formula  space group  case  functional  result  expt.
LuS2  P21/c  -  PBEsol  calculated density 7.208 g/cc; avg. NN distance r$_{NN}$ 2.520 Å; unit-cell parameter a 7.690 Å; lattice constant b 3.764 Å; lattice constant c 7.612 Å; β (conventional cell) 90.04 °  -
CO2  Pbcn  -  HSE06+D3  calculated density 1.551 g/cc; avg. NN distance r$_{NN}$ 1.162 Å; lattice constant c 5.978 Å; min. NN distance for C 1.162 Å  CO2 (solid, Pa-3): density 1.56 g/cm³ (solid)
ordered AlAs$_{0.75}$Sb$_{0.25}$  R3m  -  r2SCAN  calculated density 3.857 g/cc; avg. NN distance r$_{NN}$ 2.481 Å; unit-cell parameter a 4.102 Å; lattice constant c 40.28 Å; mean distance d$_{avg}$ of the 4 nearest atoms from the Al site 2.515 Å  -
PbCdSnSe3  P3m1  -  r2SCAN  calculated density 7.044 g/cc; avg. NN distance r$_{NN}$ 2.948 Å; unit-cell parameter a 4.224 Å; lattice constant c 10.30 Å; mean distance d$_{avg}$ of the 6 nearest atoms from the Se site 2.985 Å  -
UCo$_{4}$Sn  F-43m  -  PBEsol  calculated density 12.20 g/cc; avg. NN distance r$_{NN}$ 2.542 Å; unit-cell parameter a 6.859 Å; mean distance d$_{avg}$ of the 6 nearest atoms from the Co site 2.425 Å  -
Ag$_{7}$In  Fm-3m  -  r2SCAN  calculated density 10.14 g/cc; avg. NN distance r$_{NN}$ 2.931 Å; unit-cell parameter a 8.289 Å; mean distance d$_{avg}$ of the 12 nearest atoms from the Ag site 2.931 Å  -
Zr$_{4}$Te$_{3}$SeH$_{4}$I$_{4}$  R3m  -  r2SCAN+rVV10  calculated density 6.149 g/cc; avg. NN distance r$_{NN}$ 2.533 Å; unit-cell parameter a 7.496 Å; lattice constant c 22.29 Å; mean distance d$_{avg}$ of the 3 nearest atoms from the Zr site 2.165 Å  -
BaAg$_{2}$SnSe$_{4}$  P2  -  r2SCAN  calculated density 5.949 g/cc; avg. NN distance r$_{NN}$ 2.664 Å; unit-cell parameter a 7.305 Å; lattice constant b 8.191 Å; lattice constant c 7.350 Å; β (conventional cell) 91.22 °  BaAg2SnSe4 (orthorhombic, I222): density 5.941 g/cm³ (X-ray density)
GaAl2B2Sb5  R3m  R3m order with 30% unlike pairs  r2SCAN  calculated density 5.051 g/cc; avg. NN distance r$_{NN}$ 2.453 Å; unit-cell parameter a 4.104 Å; lattice constant c 102.0 Å  -
Li$_{6}$Cu$_{2}$In  Immm  -  r2SCAN  calculated density 3.384 g/cc; avg. NN distance r$_{NN}$ 2.536 Å; unit-cell parameter a 4.332 Å; lattice constant b 7.833 Å; lattice constant c 8.203 Å; mean distance d$_{avg}$ of the 12 nearest atoms from the Li site 2.811 Å  -
MnCo$_{2}$Pd  P3m1  -  PBEsol  calculated density 9.414 g/cc; avg. NN distance r$_{NN}$ 2.484 Å; unit-cell parameter a 2.642 Å; lattice constant c 8.150 Å; mean distance d$_{avg}$ of the 12 nearest atoms from the Mn site 2.608 Å  -
Cd6SSeTe4  P-3m1  -  r2SCAN  calculated density 6.901 g/cc; avg. NN distance r$_{NN}$ 2.935 Å; unit-cell parameter a 4.176 Å; lattice constant c 20.64 Å; mean distance d$_{avg}$ of the 6 nearest atoms from the Cd site 2.964 Å  -
ordered Hg$_{0.25}$Cd$_{0.75}$S$_{0.25}$Te$_{0.75}$  R3m  -  HSE06  calculated density 6.037 g/cc; avg. NN distance r$_{NN}$ 2.729 Å; unit-cell parameter a 4.525 Å; lattice constant c 44.33 Å; average distance from the Cd site to the atoms in its nearest-neighbour shell 2.746 Å  -
ordered Hg$_{0.25}$Zn$_{0.75}$S$_{0.5}$Se$_{0.5}$  Pmm2  -  HSE06  calculated density 5.601 g/cc; avg. NN distance r$_{NN}$ 2.428 Å; unit-cell parameter a 3.996 Å; lattice constant b 4.017 Å; lattice constant c 11.43 Å; mean distance d$_{avg}$ of the 4 nearest atoms from the Hg site 2.595 Å  -
Cd$_{2}$Ta$_{2}$O$_{7}$  C2/m  -  HSE06  calculated density 6.721 g/cc; avg. NN distance r$_{NN}$ 1.932 Å; unit-cell parameter a 6.689 Å; lattice constant b 9.541 Å; lattice constant c 5.497 Å; β (conventional cell) 100.2 °  -
YBr$_{3}$  Pmmn  -  HSE06  calculated density 3.477 g/cc; avg. NN distance r$_{NN}$ 2.812 Å; unit-cell parameter a 3.745 Å; lattice constant b 7.916 Å; lattice constant c 10.59 Å; mean distance d$_{avg}$ of the 10 nearest atoms from the Br site 3.786 Å  YBr3 (FeCl3 type, R-3): density 3.95 g/cm³